{"compound": "Sb8Te", "space_group": "C2/m", "system": "(001) surface", "method": "r²SCAN+rVV10", "electron work function [eV]": 4.65}
{"compound": "Rb2UO2Cl4·2H2O", "space_group": "P-1", "system": "(010) surface", "method": "HSE06, with the vacuum from r²SCAN+rVV10", "depth of the HSE06 conduction band edge below the vacuum level at the most stable surface [eV]": 3.84}